r2SCAN on HSE06 geometries gives a native oxygen interstitial (O_i) in monoclinic HfO2 (charge -1, spin 1/2, about C1 symmetry, nucleus: O with 3 Hf at 2.05 to 2.10 Å, 4.44 Å from the atom with the most spin) (remark: this charge is never the stable one; in a test radical the isotropic part was over 25% off the all-electron value) an isotropic ¹⁷O HFCC of -6.39 MHz and a uniaxial hyperfine constant b of the oxygen-17 nucleus (A∥ = a + 2b) of -3.66 MHz.
PBEsol on HSE06 geometries predicts that the copper–boron complex (Cu_i–B_Si) in alpha-quartz SiO2 (P3_221) (charge +1, spin 1/2, about C1 symmetry, nucleus: O with 1 B at 1.59 Å, 1 Si at 1.65 Å and 1 Cu at 1.84 Å, 1.84 Å from the atom with the most spin) has an isotropic ¹⁷O HFCC of -23.4 MHz, a uniaxial hyperfine constant b of the oxygen-17 nucleus (A∥ = a + 2b) of -21.3 MHz, a ¹⁷O C_Q of 6.15 MHz and a net spin within the atom's Voronoi cell of 0.123 electrons.